Formula  System  Theory  Remark  Mean energy of the minority-spin V d level in the valence band (above the valence band edge) [eV]  Bottom of the minority-spin V d level in the valence band (above the valence band edge) [eV]  Top of the minority-spin V d level in the valence band (above the valence band edge) [eV]  Filling of the minority-spin V d level in the valence band [%]  Share on V of the minority-spin V d level in the valence band [%]
V-doped Si (Fd-3m, 3.12 at.% substitutional V, 1.5×10²¹ cm⁻³)  non-SOC calculation, ordered array of neutral impurities, host at its undoped r2SCAN lattice constants  LAK on r²SCAN geometries  not checked against measurements; its carriers are neither clearly free nor bound; the valence band edge is ill-defined  -0.24  -0.64  0.06  67  29